We ran HSE12+SOC on HfTi$_{2}$NbN$_{4}$ (No. 25) (fixed HfZr$_{2}$NbN$_{4}$ cell) and found that its density of states within about 0.2 eV of the Fermi level is 0.343 states/eV per atom.
We ran r2SCAN on WO$_{2}$ (No. 225) ((001)-plane biaxial strain: +1%) and found that its density of states within about 0.2 eV of the Fermi level is 1.452 states/eV per atom, its mean Fermi velocity is 1.868 10⁵ m/s, its Drude plasma energy (mean over directions) is 4.122 eV, its Drude plasma energy (in the basal plane) is 3.959 eV, its Drude plasma energy (along c) is 4.431 eV and its resistivity times mean free path, ρλ (mean over directions) is 6.250 10⁻¹⁶ Ω m².